orthorhombic CoIr5Al6 (space group Cmmm)
functional: r2SCAN meta-GGA
volume scaling exponent of the magnetic moment: 1.84
bulk modulus −V(∂P/∂V): 234 GPa

La4Fe2Sn5 (space group P-1)
functional: r2SCAN meta-GGA
volume scaling exponent of the magnetic moment: 0.52
bulk modulus −V(∂P/∂V): 58.6 GPa